HSE06 ΔSCF on r2SCAN+rVV10 geometries gives an O atom (in C4H11O2Si; bonded to C and Si) of the adsorbed product of the step O-Si(nPr)(OMe)2* + H2O → O-Si(nPr)(OH)(OMe)* + MeOH (earlier: Si(nPr)(OMe)3 binds at O-H and loses OMe as MeOH) on am-SiO2 with a surface OH concentration of 4.1 per nm² (0.69 nm⁻² coverage) (remark: its lab check passed, but had no case like this; one small patch, and a learned potential made the glass; the surface is metastable, as it has a lower form; the product may have lower forms) an O 1s core ionization energy (relative to the vacuum level of the surface with no adsorbate, calibrated using one experimental peak) of 537.79 eV and an O 1s binding energy shift relative to the substrate peak of -0.38 eV.